First-principles data

Cs2IBr (space group P4/mmm) / PBEsol+D3 / alloy formation enthalpy from the Pm-3m parent compounds CsBr and CsI 14.53 meV per atom